Computed values

Crystal; Symmetry; Method; Direct absorption edge (α = 1 μm⁻¹) [eV]; Calculated absorption onset relative to the band gap [eV]; Direct absorption edge (α = 10 μm⁻¹) [eV]; Linear absorption coefficient (direct transitions, 589 nm) [per μm]; Ideal PCE at 0.5 μm absorber thickness (direct transitions only) [%]
Bi6VO8(PO4)2; C2; r²SCAN+U shifted to the HSE06 gap; 3.80; 0.21; 4.37; 0.00; 0.2